DFT results

TiSi2O5 (P-1)
functional: r2SCAN+U
formation energy per atom: -2.96 eV atom⁻¹

ScCr2As2 (P4/nmm)
functional: r2SCAN+rVV10
D_calc: 5.70 g/cc
energy relative to competing phases: 61 meV atom⁻¹
cohesive energy Ec: 4.31 eV atom⁻¹
Fermi-level density of states: 0.33 per eV per atom

ThZr₃Pt₄ (Cm, No. 8)
functional: the RPA on the bulk modulus (on r2SCAN's orbitals)
B0 (RPA): 174 GPa

C₅HB₂N₂ (R-3m, No. 166)
functional: the RPA on formation and cohesion (on r2SCAN's orbitals)
RPA-calculated E_form: -0.55 eV atom⁻¹
cohesive energy in the random-phase approximation: 6.41 eV atom⁻¹

Mn3Si6O16 (P1)
functional: r2SCAN+U+rVV10
formation energy per atom: -2.77 eV atom⁻¹

Cs5KAsI3 (P21/c)
functional: r2SCAN
D_calc: 3.57 g/cc
energy relative to competing phases: 19 meV atom⁻¹
cohesive energy Ec: 2.32 eV atom⁻¹

Mn₃FeIr₂ (Imma, No. 74), (1 1 6) slab
functional: r2SCAN
surface formation energy: 2.12 J/m2

NiUO₄ (I4₁md, No. 109)
functional: r2SCAN+U
formation energy per atom: -2.63 eV atom⁻¹